Tm$_6$AuBi$_2$ (space group #189) by DFT-r2SCAN → cell volume per atom 27 A^3/atom
LiBS$_2$ (space group #69) by DFT-r2SCAN → volumetric mass density 1.54 g/cm3, ΔE vs. competing phases 88 meV atom⁻¹, atomization energy per atom 4.25 eV atom⁻¹